crystal & symmetry & system & method & remark & result \\
\hline
V$_3$SiC(1 1 0) & Cmcm, orthorhombic & 11.5-Å-thick slab & GGA-PBEsol & - & DOS near E$_F$ (about ±0.2 eV) 0.720 states/eV per atom \\
ordered Mg$_{0.5}$Zn$_{0.5}$GaAlO$_4$ & Imm2, orthorhombic & - & AK13 & - & CBM effective mass 0.38 mₑ \\
FeAl(0 0 1) & Imma, orthorhombic & 8.2-Å-thick slab & HSE & doubtful: the cells may be in different spin or electronic states, so their differences needn't come from the stated change & WF 4.35 eV \\
Ba$_2$Ti$_6$O$_{13}$ & C2/m, monoclinic & rubidium atom occupying a barium lattice site, site fraction 1/4 & HSE & - & DOS near E$_F$ (about ±0.4 eV) 0.116 states/eV per atom \\
Zn$_3$Se$_2$Te & P3m1, trigonal & neutral copper interstitial, 24-atom host supercell & DFT-LDA & doubtful & cell spin magnetic moment 0.000 μB; largest on-site spin moment 0.000 μB \\
SrRh$_2$Ga$_2$ & I4/mmm, tetragonal & neutral strontium vacancy, 25-site supercell, all Δμ = 0 relative to the elemental phases & HSE & doubtful: it includes the strain energy of another functional's geometry & defect formation energy 3.75 eV \\
YLuNBi & P4/nmm, tetragonal & - & r²SCAN & - & volume 22.8 Å³/atom \\
Sr8RhAu2 & C2/m & - & GGA-PBEsol & - & volume 39.3 Å³/atom \\
Mn$_2$Co$_{21}$B$_6$ & Fm-3m, cubic & copper atom occupying a cobalt lattice site (3-fold site), site fraction 1/21 & r2SCAN+rVV10 & doubtful: it includes the strain energy of another functional's geometry & substitutional energy 0.32 eV \\
Ti$_3$Sn & Pm-3m, cubic & - & GGA-PBEsol & - & lattice parameter a 4.113 Å \\
Cu2Al & Cmcm & (001) surface, 4.2 Å film & DFT-LDA & - & DOS near E$_F$ (about ±0.2 eV) 0.483 states/eV per atom \\
BaIrGe & P213 & (001) surface, 10.1 Å film & GGA-PBEsol & - & specific surface energy 0.87 J m⁻² \\